Calculations on NaCa2Fe2O5 in C2 with PBE+U yield a mass per unit volume of 4.04 g/cm3. Calculations on Cs2CrTiCl6 in C2/m with r²SCAN+U yield a volume of 29 Å³/atom. With r²SCAN, we obtain for K2CuBN2 in I4/mmm a volume of 18 Å³/atom. With HSE06, we obtain for LiCu3I4 in P-43m a calculated Eg^dir of 3.23 eV. Calculations on YBiCl6 in P-6 with r²SCAN yield a total magnetic moment per atom of 0.0 μB per atom. Calculations on CaCo2MnO6 in P63/m with r²SCAN yield a mass per unit volume of 4.54 g/cm3, an E_hull (compound itself excluded from the hull) of -27 meV per atom and an E_coh per atom of 5.19 eV/atom. Calculations on AlNbO4 in P6422 with GGA-PBE yield a ΔHf of -2.8 eV/atom. With r²SCAN, we obtain for ZrMn2 in P63/mmc a mass per unit volume of 6.70 g/cm3, an E_hull (compound itself excluded from the hull) of -75 meV per atom, an E_coh per atom of 4.22 eV/atom and a density of states at the Fermi energy of 0.49 per eV per atom. Calculations on FeCo4 in Pnma with GGA-PBE yield a calculated VBM–CBM gap of 0.0 eV. Calculations on NaLiGeO3 in Cc with r²SCAN yield a volume of 12 Å³/atom. With r²SCAN+U, we obtain for Sr5Co2Fe2O11 in Aea2 a total magnetic moment per atom of 0.0 μB per atom. With r²SCAN, we obtain for BaAg2PbS4 in I222 a volume of 26 Å³/atom.